First-principles data

gaseous NiCl2(SMe2), name: dichloro(dimethyl sulfide)nickel; CCSD(T)//ωB97X-D3(BJ) (remark: not checked against measurements; a ground state's spin is unsure); ionization energy (adiabatic) 9.16 eV